Computed values

| compound | system | functional | remark | result |
|---|---|---|---|---|
| In-Ga-Zn oxide (amorphous, 5:1:6 metal atomic ratio) | Zn atom (neighbours O at 1.93, 1.96, 2.16 and 2.30 Å; H at 1.65 Å; nearest metal Zn at 2.95 Å; 1.65 Å from the defect) at an O vacancy holding two H (charge +2; as one H on metal and a hydroxyl; the missing O was bonded to 1 In and 3 Zn; nearest metals Zn at 1.8 Å, In at 2.0 Å, Zn at 2.4 Å, Zn at 2.4 Å and In at 3.6 Å) | LAK on r2SCAN geometries | such values missed their lab check; a learned potential made the glass; includes a lasting rearrangement of the glass | zinc-67 quadrupolar coupling C_Q -21.5 MHz; ηQ 0.31 |
| amorphous form of InGaZnO₄ | Zn atom (bonded to 4 O; 3.42 Å from the defect) at an O vacancy holding one H (charge +1; as H on metal; the missing O was bonded to 2 In, 1 Ga and 1 Zn; nearest metals Ga at 2.0 Å, In at 2.3 Å, Zn at 2.3 Å, In at 2.4 Å and Zn at 3.3 Å) | r2SCAN | such values missed their lab check; a learned potential made the glass | zinc-67 quadrupolar coupling C_Q 20.2 MHz; ηQ 0.50 |
| In-Ga-Zn oxide (amorphous, 1:3:6 metal atomic ratio) | Zn atom (bonded to 4 O; 3.88 Å from the defect) at interstitial H (charge -1; as H on metal; nearest metals Ga at 1.6 Å, Zn at 1.9 Å, Zn at 2.6 Å, Ga at 2.7 Å and Ga at 3.1 Å) | LAK on r2SCAN geometries | such values missed their lab check; a learned potential made the glass; usually not the lowest form at this charge | zinc-67 quadrupolar coupling C_Q 20.5 MHz |
| a-GaZnO (Ga:Zn = 1:2) | Zn atom (bonded to 4 O; 2.86 Å from the defect) at interstitial H (charge +1; as a hydroxyl; nearest metals Zn at 2.5 Å, Zn at 2.5 Å, Zn at 2.5 Å, Zn at 2.9 Å and Ga at 2.9 Å) | r2SCAN | such values missed their lab check; a learned potential made the glass | zinc-67 quadrupolar coupling C_Q 12.3 MHz; ηQ 0.67 |
| In-Ga-Zn oxide (amorphous, 2:1:2 metal atomic ratio) | Zn atom (bonded to 4 O; 3.21 Å from the defect) at interstitial H (charge -1; as H on metal; nearest metals In at 1.9 Å, In at 2.0 Å, Zn at 3.1 Å, Zn at 3.2 Å and In at 3.3 Å) | LAK on r2SCAN geometries | such values missed their lab check; a learned potential made the glass; the structure isn't a minimum in HSE06; usually not the lowest form at this charge | zinc-67 quadrupolar coupling C_Q 27.2 MHz |
| amorphous In-Ga-Zn oxide (In:Ga:Zn = 1:1:2) | Zn atom (bonded to 4 O at 1.96 to 2.08 Å), defect-free, quenched sample 1 | LAK on r2SCAN geometries | such values missed their lab check; a learned potential made the glass | zinc-67 quadrupolar coupling C_Q -13.5 MHz |
| a-InZnO (In:Zn = 1:1) | Zn atom (bonded to 5 O at 2.04 to 2.15 Å), quenched, defect-free, sample ID 3 | r2SCAN | such values missed their lab check; a learned potential made the glass | zinc-67 quadrupolar coupling C_Q 15.1 MHz; ηQ 0.17 |
| In-Ga-Zn oxide (amorphous, 1:2:1 metal atomic ratio) | Zn atom (bonded to 4 O at 1.92 to 2.06 Å), quenched, defect-free, sample ID 1 | r2SCAN | such values missed their lab check; a learned potential made the glass; the sign means little, as η is near 1 | zinc-67 quadrupolar coupling C_Q 19.2 MHz; ηQ 0.93 |